First-principles data

## CdSnO3 [Cmcm]
SevenNet-0 (machine-learned potential) results
volume: 12.6 Å³ per atom

## BaAg2SnS2Se2 [#5], -1% biaxial strain parallel to (001)
HSE06 results
calculated band gap: 1.14 eV